formula  theory  remark  result
a-In2O3-ZnO-Al2O3-SnO2 (33.3 mol% In2O3, 15.6 mol% SnO2 and 8.5 mol% Al2O3, balance ZnO)  r2SCAN+rVV10  a learned potential made the glass  material density 6.116 g/cm³; modulus of elasticity 109.503 GPa; average number of nearest neighbors per cation 5.086; average nearest-neighbor bond length 2.065 Å; formation energy per atom -1.891 eV/atom
a-Ge50Te23S17Sn10  r2SCAN+rVV10  a learned potential made the glass; this method failed its lab check; its conductivities tend to be low  100 K thermal conductivity by the Allen-Feldman (AF) method 0.181 W/m·K; 150 K thermal conductivity by the Allen-Feldman (AF) method 0.194 W/m·K; 200 K thermal conductivity by the Allen-Feldman (AF) method 0.199 W/m·K; 250 K thermal conductivity by the Allen-Feldman (AF) method 0.202 W/m·K; 400 K thermal conductivity by the Allen-Feldman (AF) method 0.205 W/m·K; 500 K thermal conductivity by the Allen-Feldman (AF) method 0.206 W/m·K
a-N0.5714Si0.4286  r2SCAN+rVV10  a learned potential made the glass; this method failed its lab check; its conductivities tend to be low  600 K thermal conductivity by the Allen-Feldman (AF) method 1.96 W/m·K
a-Se53Te17Sb16Ge14  r2SCAN with HSE06's shift  a learned potential made the glass; this method failed a lab check: Tauc gap, between like materials  theoretical Tauc gap 1.167 eV
a-Al2O3-HfO2-Y2O3 (30.9 mol% Al2O3 and 16.2 mol% Y2O3, balance HfO2)  r2SCAN+rVV10  a learned potential made the glass  harmonic phonon specific heat at 500 K 0.479 J/g·K; harmonic phonon specific heat at 600 K 0.498 J/g·K
a-Al2O3-HfO2 (37.9 mol% Al2O3, balance HfO2)  r2SCAN+rVV10  a learned potential made the glass  harmonic phonon specific heat at 100 K 0.138 J/g·K; harmonic phonon specific heat at 150 K 0.220 J/g·K; harmonic phonon specific heat at 200 K 0.290 J/g·K; harmonic phonon specific heat at 250 K 0.345 J/g·K; harmonic phonon specific heat at room temperature 0.387 J/g·K; harmonic phonon specific heat at 400 K 0.444 J/g·K
a-Al0.8Mg0.2OxNy (N/(N+O) = 0.09)  r2SCAN+rVV10  a learned potential made the glass; this method failed its lab check; its conductivities tend to be low  100 K thermal conductivity by the Allen-Feldman (AF) method 0.589 W/m·K; 150 K thermal conductivity by the Allen-Feldman (AF) method 0.926 W/m·K; 200 K thermal conductivity by the Allen-Feldman (AF) method 1.18 W/m·K; 250 K thermal conductivity by the Allen-Feldman (AF) method 1.36 W/m·K; 400 K thermal conductivity by the Allen-Feldman (AF) method 1.66 W/m·K; 500 K thermal conductivity by the Allen-Feldman (AF) method 1.75 W/m·K
amorphous Mo44B40N10W6  DFT (r2SCAN)  a learned potential made the glass; this method failed its lab check  thermal conductivity at 100 K 1.87 W/m·K; thermal conductivity at 150 K 2.70 W/m·K; thermal conductivity at 200 K 3.49 W/m·K; thermal conductivity at 250 K 4.25 W/m·K; thermal conductivity at 400 K 6.50 W/m·K; thermal conductivity at 500 K 8.00 W/m·K
amorphous Al2O3-doped HfO2 (16.3 mol% Al2O3)  r2SCAN with HSE06's shift  a learned potential made the glass  theoretical Tauc gap 5.613 eV; refractive index at a wavelength of 633 nm 2.010
amorphous La2O3-doped SiO2 (9.3 mol% La2O3)  DFT (r2SCAN)  a learned potential made the glass  low-frequency dielectric constant 6.245
a-Si0.67La0.2Zr0.13OxNy (N/(N+O) = 0.35)  r2SCAN+rVV10  a learned potential made the glass  harmonic phonon specific heat at 500 K 0.642 J/g·K; harmonic phonon specific heat at 600 K 0.678 J/g·K
a-Hf0.68Ti0.17Si0.15O2  DFT (r2SCAN)  a learned potential made the glass  low-frequency dielectric constant 18.011
amorphous As29Ag22Ge19Se30  r2SCAN+rVV10  a learned potential made the glass  harmonic phonon specific heat at 100 K 0.218 J/g·K; harmonic phonon specific heat at 150 K 0.256 J/g·K; harmonic phonon specific heat at 200 K 0.273 J/g·K; harmonic phonon specific heat at 250 K 0.283 J/g·K; harmonic phonon specific heat at room temperature 0.288 J/g·K; harmonic phonon specific heat at 400 K 0.293 J/g·K
a-SiO2-TiO2-P2O5-ZrO2 (19.4 mol% TiO2, 7.5 mol% P2O5 and 7.5 mol% ZrO2, balance SiO2)  r2SCAN+rVV10  a learned potential made the glass  amorphous limit of thermal conductivity (Cahill–Pohl) at room temperature 0.96 W/m·K; glass-limit thermal conductivity from Cahill's formula for T ≫ ΘD 1.1 W/m·K; longitudinal sound velocity 5.15 km s⁻¹; vT 3.12 km s⁻¹
a-Si0.77B0.18C0.05 (2.479 g/cm3)  r2SCAN+rVV10  a learned potential made the glass  harmonic phonon specific heat at 500 K 0.918 J/g·K; harmonic phonon specific heat at 600 K 0.949 J/g·K
a-SiO2-B2O3-Al2O3-SrO (19.2 mol% B2O3, 10.3 mol% SrO and 9 mol% Al2O3, balance SiO2)  DFT (r2SCAN)  a learned potential made the glass  low-frequency dielectric constant 5.069